{"formula": "solid Zn3(C6H12NO)3(Me)3 (C6H12NO has SMILES CC([O-])=NC(C)(C)C)", "case": "molecular crystal, space group P-1, Z = 2 in the primitive cell", "xc": "rev-vdW-DF2", "mean r(Zn–N) [Å]": 2.017, "mean r(Zn–O) [Å]": 2.193, "mean r(Zn–C) [Å]": 1.959, "shortest O···H contact between neighbouring molecules [Å]": 2.45, "nearest H–H distance between neighbouring molecules [Å]": 2.18, "shortest C···H contact between neighbouring molecules [Å]": 2.79}